Relaxed structures from a DFT study of the gas-phase protolysis W(NH2)3Cl3 + NH3 → W(NH2)4Cl2 + HCl

They can include metastable forms and fragments. Learned potentials proposed many of the starting structures.

A free molecule (2 Cl, 8 H, 4 N and 1 W atoms, singlet), relaxed in ωB97X-D3(BJ):
15
pbc="F F F"
W 0.304 -0.048 0.22
Cl 1.903 -1.642 0.912
Cl 1.464 1.613 1.515
N 1.57 0.392 -1.234
H 2.455 -0.098 -1.256
H 1.676 1.32 -1.62
N -0.657 -1.679 -0.27
H -0.369 -2.599 0.024
H -1.51 -1.681 -0.807
N -0.866 1.003 -0.91
H -0.697 1.152 -1.894
H -1.745 1.39 -0.6
N -0.921 0.222 1.713
H -0.85 0.987 2.368
H -1.756 -0.333 1.839

The reactants' complex (3 Cl, 9 H, 4 N and 1 W atoms, singlet), relaxed in ωB97X-D3(BJ):
17
pbc="F F F"
W 0.179 0.16 -0.098
Cl 1.508 1.783 1.021
Cl -1.724 1.686 0.327
Cl 1.39 -1.695 0.985
N -1.096 -1.302 -0.326
H -1.958 -1.178 -0.835
H -1.025 -2.19 0.145
N 1.705 -0.221 -1.262
H 2.007 0.423 -1.977
H 2.434 -0.852 -0.97
N -0.295 0.959 -1.797
H 0.113 0.664 -2.672
H -1.06 1.608 -1.897
N -0.469 0.048 2.1
H -1.333 -0.481 2.17
H 0.256 -0.403 2.649
H -0.634 0.99 2.437

An intermediate (3 Cl, 9 H, 4 N and 1 W atoms, singlet), relaxed in ωB97X-D3(BJ):
17
pbc="F F F"
W 0.16 0.155 0.667
Cl 1.963 -0.873 1.802
Cl -1.029 -0.57 -2.963
Cl 1.396 2.182 0.778
N -0.747 0.15 2.354
H -0.35 -0.259 3.19
H -1.643 0.59 2.523
N -0.977 1.247 -0.405
H -0.828 2.239 -0.547
H -1.528 0.824 -1.164
N -0.685 -1.349 -0.1
H -1.339 -1.924 0.417
H -0.773 -1.461 -1.136
N 1.456 -0.196 -1.134
H 0.824 -0.281 -1.959
H 2.1 0.575 -1.279
H 1.999 -1.049 -1.044
